formula & space group & theory & electron density of states mass [m_e] & effective density of conduction states at 300 K [per cm³] & distance to the next conduction band [eV] & hole mass [m_e] & hole density of states mass [m_e] & effective density of valence states at 300 K [per cm³] \\
\hline
Ga9 O2 S13 Tl3 & P-6, no. 174 & r2SCAN meta-GGA & 2.9 & 1.2e+20 & 0.32 & 2.8 & 4.3 & 2.3e+20 \\